We ran HSEsol on a (110)-oriented slab of GaN (about 8 Å thick, with Sc for the outermost Ga) and found that its E_vac − E_CBM is 1.96 eV.

We ran HSE06 on a cobalt substitutional on palladium in cubic Ti6PdIn (Pm-3) (1 in 4) and found that its substitutional energy is 2.00 eV.

We ran r²SCAN on a neutral Sn-on-Ge antisite (site 7 of 9) in Sn5Ge9Si2 (Cm) (48-atom cell) and found that its DOS within ~0.4 eV of EF is 0.075 states/eV per atom.

When Tl substituting for Al in Sr3Al2Ge4 (C2/m) (1 in 6) is calculated with M08-HX (remark: doubtful), the theoretical widest band gap in the vicinity of the Fermi level is 0.855 eV and the theoretical HOMO-LUMO gap is 0.855 eV.

We ran r²SCAN+rVV10 on the (10-10) surface of trigonal CoPt2Ni3 (P-3m1) (9.1 Å film) (remark: doubtful: it includes the strain energy of another functional's geometry) and found that its surface energy per unit area is 2.30 J m⁻².

We ran r²SCAN on a gallium substitutional on tin (next to 3 S, 2 Se and 1 Te) in monoclinic ordered SnS0.75Se0.5Te0.75 (Cm) (1 in 8) and found that its DOS within ~0.4 eV of EF is 0.191 states/eV per atom.

We ran AM05 on the (100) surface of Tl5Br4I (C2/m) (13.5 Å film) and found that its ionization potential (IP) is 5.26 eV.

We ran LDA on Ba3Mg3Au6ZnCd2 (C2) (remark: doubtful: it includes the strain energy of another functional's geometry) and found that its ΔE_mix vs. C2 BaMgAu2Zn and C2 BaMgAu2Cd is 5.525 meV atom⁻¹.